Simulation summary

HSEsol gives a (100)-oriented slab of ZrMgSb (about 11 Å thick (on the ordered crystal's own axes)) a work function φ of 4.05 eV.
r²SCAN gives the (100) surface of Ni6SnTeSe (I4mm) (5.6 Å film) (remark: doubtful: the cells may differ in a second way, such as a distortion that only some of them made, so their differences needn't come from the stated change) a N(E) within ~0.2 eV of E_F of 0.716 states/eV per atom.
r²SCAN predicts that Ga incorporated on the Mg sublattice (GaMg) in tetragonal Zn4Cu2Mg (I4/mmm) (1 in 4) has a ΔE_sub of 0.84 eV.
r²SCAN predicts that a neutral N vacancy (site 6 of 6) in ScAl2N3 (P3m1) (48-atom cell) has a mean radial displacement of the defect's first coordination shell (positive outward) of 0.014 angstrom and a max. displacement of host atoms of 0.054 angstrom.
LDA predicts that a neutral Ag-on-Pb antisite (AgPb) in tetragonal PbAgCs2Cl6 (I4/m) (40-atom cell, from the pure elements) (remark: doubtful: it includes the strain energy of another functional's geometry) has an energy of formation of 2.78 eV.
HISS predicts that monoclinic H4FeO2Br2 (C2/m) (remark: doubtful) has a calculated max. energy gap near E_F of 4.828 eV.
HSE06 gives the (100) surface of BaCaLa (P4/nmm) (5.9 Å film) a work function φ of 2.57 eV.
rVV10 predicts that an isolated sheet of rhombohedral GaTe (R-3m) (3 layers) has a cleavage energy of 0.33 J/m².
HSE06 predicts that Mo incorporated on the Ag sublattice (MoAg) (5-fold site) in tetragonal Ag6GeSO8 (I4_1/amd) (1 in 12) (remark: doubtful: the moment doesn't fit the electron count, so bands are partly filled on this k-mesh) has a calculated electronic gap between occupied and empty levels of 0.000 eV, a total spin moment m_s of the cell of 1.75 μB and a maximum local spin moment of 1.539 μB.
PET-OMat-S (machine-learned potential) predicts that monoclinic TiZr2C2 (C2/m) has a lowest optical-branch frequency at the BZ center (negative for an imaginary mode) of 167.4 cm^-1.
r²SCAN predicts that Mn incorporated on the Co sublattice (MnCo) (site 1 of 3) in orthorhombic Ni3Co5 (Cmmm) (1 in 20) has a N(E) within ~0.4 eV of E_F of 0.883 states/eV per atom, a spin polarization near E_F of -69.25 %, a total spin moment m_s of the cell of 47.12 μB and a maximum local spin moment of 3.446 μB.
PBEsol gives tetragonal InZnAg2 (I4/mmm) a θ_D from the mean sound velocity of 182.7 K.